Computed values

r²SCAN predicts that Mg₆Pt₅Cu in P2/m has a computed band gap E_g of 0.00 eV.
PBE0 gives TbMg₄O(BO₃)₃ in Cm (remark: 4f levels left out) a computed band gap E_g of 6.59 eV.
r2SCAN+rVV10 predicts that SmGaTe₂ in P2₁/m (remark: 4f levels left out) has a computed band gap E_g of 1.00 eV.
r²SCAN gives La₁₆SnSi₂₃O₇₂ in Cm a computed band gap E_g of 4.31 eV.
r²SCAN predicts that BaY₂PtO₅ in P4/mbm has a computed band gap E_g of 3.11 eV.
HSE06 predicts that GdO(NO₃) in Cmme has a computed band gap E_g of 4.63 eV.
r2SCAN+rVV10 predicts that Dy₅Ni₂Sb in I4/mcm (remark: 4f levels left out) has a computed band gap E_g of 0.00 eV.
r2SCAN+rVV10 predicts that HgZn3Se4 in Pmn21 has a computed band gap E_g of 1.12 eV.
GW (G0W0@r2SCAN) gives ScHI₂ in P6₃/mmc (start: r²SCAN) a computed band gap E_g of 3.31 eV.
HSE06 gives Ba₂₄Sc₂₃AlO₆₀ in Pm a computed band gap E_g of 4.10 eV.
r2SCAN+D4 gives TaNbW₂S₈ in Pmm2 a computed band gap E_g of 0.00 eV.
r²SCAN gives Ti₃CSb in Imma a computed band gap E_g of 0.00 eV.
HSE06 gives Cd₁₅RhO₈Te₈ in C2 a computed band gap E_g of 0.28 eV.
r2SCAN+rVV10 predicts that Ga5As3Te3 in Pmm2 has a computed band gap E_g of 0.00 eV.
r2SCAN0 gives Sr₇Zr₈Sn(BO₃)₁₆ in R3̄ a computed band gap E_g of 6.25 eV.
G0W0 with spin-orbit coupling predicts that Zn₃PI₂Br in Pm has a computed band gap E_g of 3.04 eV.